Computed values

Formula  System  Theory  Remark  Isotropic component of the ⁹¹Zr hyperfine tensor [MHz]
m-ZrO₂  Ca_Zr–Ta_Zr pair, charge -2, spin 1/2, about C1 symmetry, nucleus: Zr with 7 O at 2.07 to 2.27 Å, 3.46 Å from the atom with the most spin  HSE06 hybrid DFT  hardly checked against measurements for such a metal; the isotropic part is numerically unsure by about 3 MHz; the isotropic part lacks core polarization  -5.20